Within HSE12, V6CuNi (space group Pm-3) is found to have an electronic density of states near the Fermi level (within about 0.2 eV) of 0.780 states/eV per atom.
Y3HfCu2 (space group P4/mmm) was studied in optPBE-vdW, where its calculated VBM–CBM gap equals 0.00 eV.
Measurements on unstrained SrTiO3 (Pm-3m) find an electronic permittivity of 6.1 (refractive index squared) and a refractive index of 2.409 (single crystal, at 589 nm). tetragonal SrTiO3 (space group I4/mcm) (+2% uniaxial strain along [100], other dimensions held) was studied in GGA-PBEsol, where its softest optical mode frequency at q = 0 (negative if unstable) equals -144.0 cm-1, its orientationally averaged electronic relative permittivity εr,∞ equals 6.359 and its n∞ (orientational average) equals 2.522.
AlPSiS (space group P3m1) was studied in HSE06+D3(BJ), where its formation energy per atom equals -0.60 eV/atom.
Within r2SCAN meta-GGA, Sn2Ge4SeTe5 (space group P3m1) is found to have an electron effective mass m* of 0.25 m0.
Al2AsSb (space group P-4m2) was studied in MS2, where its calculated VBM–CBM gap equals 1.13 eV.
Within HSE06+D3(BJ), LaSbS2F2 (space group Pmn21) is found to have a calculated direct band gap of 2.646 eV and a directionally averaged hole effective mass (harmonic mean) of 1.270 m0.
Ga3N2As (space group P3m1) (-1% biaxial strain in the (10-10) plane) was studied in GGA-PBEsol, where its softest optical mode frequency at q = 0 (negative if unstable) equals 34.50 cm-1.
Within SCAN, Pt5GaP (space group P4/mmm) is found to have a formation energy per atom of -0.52 eV/atom.
Within mBEEF, In2Al2PSbAs2 (space group Pm) is found to have a formation energy per atom of -0.40 eV/atom.
Within HSEsol, TaRuIrAl (space group Pmmm) is found to have a softest optical mode frequency at q = 0 (negative if unstable) of 103.6 cm-1.
PtPdIn (space group C2/m) was studied in GGA-PBEsol, where its electronic density of states near the Fermi level (within about 0.2 eV) equals 0.329 states/eV per atom, its polycrystalline shear modulus in the Voigt-Reuss-Hill approximation equals 57.09 GPa, its VRH Young's modulus equals 154.8 GPa, its Poisson's ratio νH in the Hill approximation equals 0.356, its longitudinal wave speed cL in a polycrystal equals 4.243 km s⁻¹ and its vt (polycrystal) equals 2.009 km s⁻¹.
Within SevenNet-l3i5+D3(BJ) (machine-learned potential), MgZn2F6 (space group P-31m) (at 12 GPa) is found to have a cell volume per atom of 10.3 Å^3/atom.
Within optPBE-vdW, LaScCu2O2Te2 (space group P4mm) is found to have a softest optical mode frequency at q = 0 (negative if unstable) of 37.31 cm-1.
Within GGA-PBEsol, MgMn2Zn4O7 (space group R3m) (remark: not the ground state) is found to have a net magnetic moment μ of 0.70 μ_B/atom.
Within WC, MgTlO6Br (space group P312) is found to have a calculated VBM–CBM gap of 0.00 eV.
Within vdW-DF-cx, RbK2TlI4 (space group P2/m) (remark: without LO-TO splitting) is found to have a top zone-centre optical mode of 122 cm-1.
Within HSE06 hybrid DFT, Zr4Fe4AlGa (space group C2/m) is found to have a calculated VBM–CBM gap of 0.00 eV.
Ca2LaAl9 (space group R-3m) was studied in r2SCAN meta-GGA, where its unit-cell edge length a equals 5.644 Å, its c equals 26.71 Å, its volumetric mass density equals 3.122 g/cc and its mean nearest-neighbor separation equals 2.848 Å.
V6Mo3MnCr2 (space group Cmmm) (+2.4% uniaxial strain along [010]) was studied in GGA-PBEsol, where its electronic density of states near the Fermi level (within about 0.4 eV) equals 0.765 states/eV per atom, its strain energy Es equals 3.723 meV atom⁻¹ and its axial stress under uniaxial loading (tensile positive) equals 4.008 GPa.
Within HSE06 hybrid DFT, TiAuSi2 (space group P4/mmm) is found to have a softest optical mode frequency at q = 0 (negative if unstable) of 68.13 cm-1.
NiSiO3 (nickel metasilicate) (space group R-3) (-2.25% uniaxial strain along [0001], other dimensions held) was studied in HSE06 hybrid DFT, where its calculated VBM–CBM gap equals 5.16 eV.
Within r2SCAN meta-GGA, Ni3CuSi2 (space group P6/mmm) is found to have a volumetric mass density of 6.457 g/cc, a mean nearest-neighbor separation of 2.338 Å, a unit-cell edge length a of 4.891 Å, a c of 3.672 Å and an average Cu-site bond length (6 nearest neighbors) of 2.445 Å.
AgTlGeF6 (space group P312) (-4.5% biaxial strain in the (0001) plane) was studied in SevenNet-0 (machine-learned potential), where its strain energy Es equals 13.28 meV atom⁻¹ and its average of the two in-plane principal stresses (tension taken as positive) equals -2.387 GPa.
HfVB4 (space group Pmma) (2 + 2 superlattice) was studied in TPSS, where its cell volume per atom equals 8.9 Å^3/atom.
HfSn3SSe7 (space group P3m1) (+2.4% biaxial strain in the (0001) plane) was studied in DFT-LDA, where its strain energy Es equals 10.25 meV atom⁻¹ and its average of the two in-plane principal stresses (tension taken as positive) equals 2.822 GPa.
Zr4ZnInN2 (space group P-6m2) was studied in GGA-PBEsol, where its softest optical mode frequency at q = 0 (negative if unstable) equals 65.14 cm-1, its phonon-limited basal-plane resistivity at 300 K equals 53.88 μΩ-cm, its phonon-induced electrical resistivity in the c direction at 300 K equals 110.8 μΩ-cm, its λep equals 0.546 and its electronic mean free path at T = 300 K equals 4.758 nm.
SrSiN2 (space group Cmce) was studied in MS-PBEl, where its electron effective mass m* equals 0.42 m0.
CsRbLi2Te2 (space group P4mm) was studied in OFR2, where its cell volume per atom equals 32.5 Å^3/atom.
Within rev-vdW-DF2, In3AlSbAs3 (space group Pm) (remark: doubtful: it includes the strain energy of another functional's geometry) is found to have a mixing enthalpy with respect to Pmm2 In3AlAs4 and Pmm2 In3AlSb4 of 12.87 meV atom⁻¹.
Sn13C (space group I-4m2) was studied in r2SCAN meta-GGA, where its formation energy per atom equals 0.27 eV/atom.
CdGaAlSSe3 (space group P1) (+2% biaxial strain in the (001) plane) was studied in HSE06 hybrid DFT (remark: without LO-TO splitting), where its top zone-centre optical mode equals 412 cm-1.